crystal	symmetry	case	theory	remark	result
In-Zn-O in the amorphous phase (In:Zn at. ratio 5:1)	-	In atom (bonded to 5 O; 3.28 Å from the defect) at an O vacancy holding two H (charge 0; as two H on metals; the missing O was bonded to 3 In; nearest metals In at 2.0 Å, In at 2.1 Å, In at 2.3 Å, In at 2.8 Å and In at 3.3 Å)	HSE06 on r2SCAN geometries	such values missed their lab check, which had only other elements; a learned potential made the glass	indium-115 quadrupolar coupling C_Q 181 MHz
underdense amorphous InGaZnO$_4$ of density 5.24 g/cm³	-	Zn atom (bonded to 4 O; 2.57 Å from the defect) at interstitial H (charge +1; as a hydroxyl; nearest metals Zn at 2.6 Å, Zn at 2.6 Å, In at 2.8 Å, In at 2.9 Å and Ga at 3.2 Å)	HSE06 on r2SCAN geometries	such values missed their lab check; a learned potential made the glass	nuclear quadrupole coupling constant C_Q of ⁶⁷Zn 18.6 MHz
clean (111) facet of Cu$_2$O	-	ordered monolayer of the carboxylic acid C12H24O3 (R-COOH → RCOO* + H*, R = 11-hydroxyundecyl, H* on a surface anion), 3.23 molecules per square nanometre, with 1 in the computational cell	rev-vdW-DF2	this kind of calculation missed its lab check; such tilts were far too large; a non-stoichiometric surface may be more stable; protons moved, so the layer isn't quite the equation's product; includes a rearrangement of the surface	chain tilt θ$_t$ away from the perpendicular to the surface 54 °
CH$_3$NHCHCH$_2$_ads on ruthenium (0001)	-	-	detailed balance with unit sticking on RPBE//rev-vdW-DF2	the same calculation in rev-vdW-DF2 missed its lab check on binding energies	log10 of the desorption rate constant in s⁻¹ at 200 °C 11.3; log10 of the desorption rate constant in s⁻¹ at 300 °C 12.6; log10 of the desorption rate constant in s⁻¹ at 400 °C 13.4
regular-density glassy SiO$_2$ (structure created by bond switching)	-	one N2 molecule, site of lowest insertion energy in one supercell, nearest atom of the unperturbed glass 3.25 Å from its center, tightest contact N–O 3.13 Å, thermal motion neglected	r2SCAN+rVV10	the glass is a bond-switching model	QTAIM charge of the molecule 0.00 e; intramolecular bond length 1.112 Å; largest single-atom displacement of the glass network 0.06 Å; distortion energy of the glass matrix 0.00 eV
cobalt cluster (n = 2) on a bare TaC(100) substrate	-	best structure from the search, no reaction with the substrate	RPBE	the same calculation in r2SCAN+rVV10 missed its lab check; its magnetic state differs between methods	energy gain per atom on clustering of isolated adatoms (positive if clustering is favorable) 0.58 eV; reaction energy for cluster(N) → cluster(N−1) + isolated adatom, all adsorbed 1.16 eV; E/atom above the bulk metal 1.11 eV; E$_b$ = (E$_{slab}$ + n E$_{atom}$ − E$_{cluster}$/slab)/n 3.24 eV
the aqueous cleavage of the Si-Ge bond of SiH2(GeH3)-GeH3 (a cluster model of SiGe) by HF with acetic acid	-	3 further explicit waters, etchant at 1 mol/L, its parts already together, associative path	LC-ωPBE-D3(BJ)/SMD//B3LYP-D4	this method missed its lab check; the change with temperature is unreliable; ωB97M-V's barriers for Ge and SiGe are far above those from measured etch rates	log₁₀(k$_{TST}$/s⁻¹) per bond (80 °C, [preassociated etchant] = 1 M) -5.0
gaseous benzaldehyde	-	C atom (bonded to H and 2 C; C-C 1.38 to 1.40 Å; one of 2 alike), free molecule	r2SCAN on r2SCAN+rVV10 geometries	-	ground-state Bader charge of C -0.06 e; q$_{Bader}$(C) with the core hole (hole charge included) -1.22 e; highest minus lowest initial-state C 1s core-level shift (CLS) among like atoms 0.15 eV
clean (001) surface of monoclinic HfO$_2$	-	ordered monolayer of the alcohol C12H26O (R-OH → RO* + H*, R = dodecyl, H* on a surface anion), 3.79 molecules per square nanometre, with 1 in the computational cell	rev-vdW-DF2	this kind of calculation missed its lab check; such tilts were far too large	chain tilt θ$_t$ away from the perpendicular to the surface 49 °
Al(111) slab with a single Cu-for-Al substitution at 2.4 Å depth	-	-	rev-vdW-DF2	this method missed its lab check on pure metals	substitution energy E$_{sub}$ (Cu on the Al site, elemental solid reference states) -0.06 eV; segregation energy relative to the equivalent site 4.7 Å below the surface (negative if this site is favored) 0.01 eV
gaseous ZrCl4(NH3)⁺	-	doublet, cation of: amminetetrachlorozirconium	ωB97X-D3(BJ)	-	maximum bond angle θ(Cl-Zr-N) 145 °
SiCl$_4$(ads) on surface-fluorinated α-phase Al$_2$O$_3$(0001) with 15.3 bridging F per 100 Å²	-	not dissociated, surface concentration 0.73E14 cm-2	RPBE-D3//r2SCAN+rVV10	not checked against measurements	E$_{ad}$ (negative values indicate attraction to the surface) -0.34 eV
transition state in the aqueous cleavage of the Si-C bond of Si(CH3)2(OH)-CH3 (a cluster model of a low-k organosilicate) by HF2⁻	-	3 further explicit waters, etchant at 1 mol/L, direct path with no adduct; at this point: Si-F forms, Si-C breaks and H transfer	B3LYP-D4/C-PCM	-	Si–C distance to the leaving group 2.233 Å; magnitude of the imaginary frequency ν‡ 903 cm⁻¹; internuclear distance of the nascent Si–F bond 1.808 Å; angle θ between the incipient bond and the bond to the leaving group (LG) 173 °
vacant O site near the interface of the HfO$_2$/SiO$_2$ stack on the (001) face of Si	-	2.1 Å into the amorphous SiO2 from interface 3, the second interface of SiO2 with HfO2, total charge 0, reaction: Si-Si + H2 → Si-H + H-Si	r2SCAN+rVV10	one path at one site in one model; not checked against measurements	relative energy of the initial state (zero: separated neutral site and H$_2$ gas molecule) -0.28 eV; TS energy referenced to the separated reactants, neutral site and gas-phase H$_2$ 1.27 eV; final-state energy relative to the isolated neutral site and gas-phase H$_2$ -2.09 eV
third transition state of the Ge-Si bond rupture mechanism in the wet etching of SiGe by aqueous HF$_2$⁻ (cluster model Ge(SiH$_3$)(OH)$_2$-SiH$_3$)	-	no further explicit waters, etchant at 1 mol/L, associative path; at this point: 2 H transfers	ωB97M-V/SMD//B3LYP-D4	-	IAO atomic charge at the Ge centre 1.37 e; IAO charge q(Si) of the leaving atom -0.10 e
β-Si$_3$N$_4$(0001) surface with 6.0 NH$_2$ and 6.0 NH groups per nm²	-	Ga atom (bonded to 3 C, and to N of the surface) of intact adsorbed GaEt3, 0.67 nm⁻² coverage	PBEsol ΔSCF on r2SCAN+rVV10 geometries	its lab check passed, but had no case like this; its calibration, in a metal, may not carry over	Ga 2p3/2 core-level binding energy (CLBE, from the surface's pre-adsorption vacuum level, aligned to one measured peak) 1119.71 eV
breakdown of SiH$_2$CH$_3$ already adsorbed on Co/Si-terminated CoSi$_2$(110) into CH$_3$* and SiH$_2$*	-	-	harmonic transition-state theory on rev-vdW-DF2	this method missed its lab check on barriers	log10 of the forward rate constant in s⁻¹ at 200 °C 0.5; log10 of the forward rate constant in s⁻¹ at 300 °C 2.6; log10 of the forward rate constant in s⁻¹ at 400 °C 4.1; base-10 logarithm of the per-site reverse rate constant in s⁻¹ at 300 °C and unit coverages 5.4
bixbyite In2O3	Ia-3	C on O's site next to Zn on In's site, charge +3, C1 symmetry, local vibrational mode: the 3rd highest of 3, mainly a stretch of Zn-C	r2SCAN meta-GGA	its lab check passed, but had no case like this	Δω$_{harm}$ (¹²C→¹³C at defect C) -9.4 cm⁻¹
reaction LaCl$_3$(AsH$_3$)(g) + e⁻ → LaCl$_3$⁻(g) + AsH$_3$⁺(g) + e⁻	-	-	PBE0-D3(BJ)//ωB97X-D3(BJ)	not checked against measurements	reaction threshold energy from thermochemistry at 0 K 8.83 eV
isolated slab with 5 metal-atom layers built from bulk ferroelectric Pca21 ZrO$_2$ in the (111) orientation	-	polar c direction, ε$_∥$ = -1.5% (biaxial), both faces bare	r2SCAN+rVV10	not checked against measurements	energy of the corresponding bulk at the same strain with respect to unstrained monoclinic (P21/c) bulk 53.5 meV per cation; vacuum level of the positively polarized surface relative to the negatively polarized surface -1.97 eV
gas-phase reaction MoOCl4 + SiH(OSiH3)3 → MoH(O)Cl3 + SiCl(OSiH3)3	-	second reactant: a molecular model of a hydride; surface modeled: silica	ωB97X-D3(BJ)	-	bond length r(Mo–Cl) (reactant 1, reacting bond) 2.27 Å; Mayer bond order of the first reactant's reacting molybdenum–chlorine bond 1.09; first reactant's Hirshfeld charge on molybdenum 0.82 e; Si–H interatomic distance for the bond undergoing reaction in the second reactant 1.47 Å; Mayer bond index for the Si-H bond that reacts in the second reactant 0.97; Hirshfeld stockholder charge on the Si atom where the second reactant reacts 0.56 e
layer-ordered wurtzite AlN with In on 16.7% of cation sites, filling one basal plane after the next adjacent one	-	σ = 0, Al$_{40}$In$_8$N$_{48}$ supercell	DFT-LDA	not checked against measurements	a-axis lattice constant 3.151 Å; c-axis lattice parameter 5.098 Å
gas-phase dissociative electron attachment e⁻ + Ni(EtCp)H → Ni(EtCp) + H⁻	-	-	ωB97M-V//ωB97X-D3(BJ)	not checked against measurements	reaction threshold energy from thermochemistry at 0 K 2.06 eV
reaction BC* → B* + C* on Si-terminated tetragonal MoSi2(112)	-	-	harmonic transition-state theory on optB88-vdW//rev-vdW-DF2	the same calculation in rev-vdW-DF2 missed its lab check on barriers; the surface itself rearranges; an adsorbed atom has sunk below the surface; the saddle has no imaginary mode on a rigid slab	base-10 logarithm of the per-site reverse rate constant in s⁻¹ at 300 °C and unit coverages 4.4